Simulation summary

the aqueous cleavage of the Si-Si bond of SiH3-SiH3 (a cluster model of silicon) by HF, 6 further explicit waters, etchant at 1 mol/L, associative path
functional: ωB97M-V/C-PCM//B3LYP-D4
remark: this method missed its lab check
relative Gibbs energy of the pre-reactive complex (25 °C, separated reactants as zero): 36.8 kJ/mol
ΔG‡(TS1) vs. separated reactants (Si–F formation, 25 °C): 94.1 kJ/mol
ΔGIM relative to the sum of the isolated reactants (adduct intermediate, T = 25 °C): 83.4 kJ/mol
ΔG‡ of TS2 for Si–Si scission with 2 H transfers at 25 °C, measured from the separated reactants: 103.7 kJ/mol
ΔG of the product complex vs. separated reactants (25 °C): -54.8 kJ/mol

Sc-N bond-breaking step in wet etching of ScN (modeled by the ScCl2(H2O)-NHSc(OH)2(H2O) cluster) by liquid water, microsolvated by 3 additional waters, hydrolysis in pure water
functional: ωB97M-V/C-PCM//B3LYP-D4
remark: this method missed its lab check; includes the metal's uptake of water; the metal may hold too few waters; forms with a further bridge, which can be much lower, were left out
relative Gibbs energy of the pre-reactive complex (25 °C, separated reactants as zero): -139.0 kJ/mol
Gibbs energy of the transition state relative to the separated reactants (Sc-N breaking and H transfer, 25 °C): -65.8 kJ/mol
ΔG of the product complex vs. separated reactants (25 °C): -192.5 kJ/mol

Mo-O cleavage by aqueous HO2⁻ (O-O bond preserved) in a MoO2(OH)-OMoO2OH cluster representing MoO3, 3 additional explicit water molecules, 1 M etchant, pathway in which the metal first binds the incoming group
functional: ωB97M-V/SMD//B3LYP-D4
remark: this method missed its lab check; includes the metal's uptake of water; the metal may hold too few waters; forms with a further bridge, which can be much lower, were left out
relative Gibbs energy of the pre-reactive complex (25 °C, separated reactants as zero): -78.6 kJ/mol
Gibbs free energy of the first intermediate (bond intact, new non-water ligand on the metal) relative to the separated reactants at 25 °C: -79.5 kJ/mol
Gibbs free energy change from the isolated reactants to the second transition state (hydrogen transfer) at 25 °C: -62.9 kJ/mol
G_rel of intermediate 2 after coordination of a new non-water ligand to the metal and before bond cleavage (25 °C, reference: separated reactants): -97.0 kJ/mol
ΔG‡ for Mo-O bond cleavage via TS3 measured from the separated reactants at 25 °C: -46.4 kJ/mol

cleavage of the Sn–O bond by aqueous OH⁻ in the SnF3-OSn(OH)3 cluster model of SnO2, reactants plus 3 explicit H2O, etchant conc. 1 M, hydrolysis route
functional: PBE0-D3(BJ)/SMD//B3LYP-D4
remark: this method missed its lab check; includes the metal's uptake of water; the metal may hold too few waters; forms with a further bridge, which can be much lower, were left out
relative Gibbs energy of the pre-reactive complex (25 °C, separated reactants as zero): -223.6 kJ/mol
Gibbs free energy of activation for Sn–O bond cleavage at 25 °C relative to the separated reactants: -155.5 kJ/mol
ΔG of the product complex vs. separated reactants (25 °C): -188.8 kJ/mol

aqueous cleavage of the Si-O bond of Si(OH)3-OCH3 (a cluster model of deposited SiO2) by water (helped by H3PO4), extra explicit waters: 3, etchant: 1 M, mechanism: associative
functional: LC-ωPBE-D3(BJ)/SMD//B3LYP-D4
remark: this method missed its lab check
relative Gibbs energy of the pre-reactive complex (25 °C, separated reactants as zero): 21.2 kJ/mol
ΔG at 25 °C from the separated reactants to the first transition state (Si–O bond formation with hydrogen transfer): 69.5 kJ/mol
ΔGIM relative to the sum of the isolated reactants (adduct intermediate, T = 25 °C): 65.6 kJ/mol
ΔG of the product complex vs. separated reactants (25 °C): 18.0 kJ/mol

the aqueous oxidation of the Ge-Ge bond of GeH3-GeH3 (a cluster model of germanium) by H2O2 with HCl, 3 further explicit waters, etchant at 1 mol/L, its parts already together, one-step oxidation
functional: PBE0-D3(BJ)/SMD//B3LYP-D4
remark: this method missed its lab check
relative Gibbs energy of the pre-reactive complex (25 °C, separated reactants as zero): 26.1 kJ/mol
Gibbs energy of the transition state relative to the separated reactants (2 Ge-O bonds form, Ge-Ge breaks, O-O breaks and H transfer, 25 °C): 135.1 kJ/mol
ΔG of the product complex vs. separated reactants (25 °C): -326.9 kJ/mol

hydrolytic cleavage of Si(OSiH3)2(OH)-CH3 (model cluster for low-k SiOCH) at its Si–C bond with the aid of NH3 in aqueous medium, extra explicit waters: 3, etchant: 1 M, mechanism: associative
functional: ωB97M-V/C-PCM//B3LYP-D4
remark: this method missed its lab check
relative Gibbs energy of the pre-reactive complex (25 °C, separated reactants as zero): 26.4 kJ/mol
ΔG at 25 °C from the separated reactants to the first transition state (Si–O bond formation with hydrogen transfer): 73.2 kJ/mol
ΔGIM relative to the sum of the isolated reactants (adduct intermediate, T = 25 °C): 61.1 kJ/mol
Gibbs energy at 25 °C of the second transition state, where the Si–C bond is cleaved and hydrogen is transferred, referenced to infinitely separated reactants: 167.7 kJ/mol
ΔG of the product complex vs. separated reactants (25 °C): -65.2 kJ/mol

Si-Ge bond-breaking step in wet etching of SiGe (modeled by the SiH2(GeH3)-GeH3 cluster) by liquid water, no added explicit water, 1 mol L⁻¹ etchant, direct reaction path bypassing any adduct
functional: ωB97M-V/SMD//B3LYP-D4
remark: this method missed its lab check
relative Gibbs energy of the pre-reactive complex (25 °C, separated reactants as zero): 11.5 kJ/mol
ΔGTS vs. isolated reactants (Si–O formation + Si–Ge scission + H transfer, T = 25 °C): 161.1 kJ/mol
ΔG of the product complex vs. separated reactants (25 °C): -36.0 kJ/mol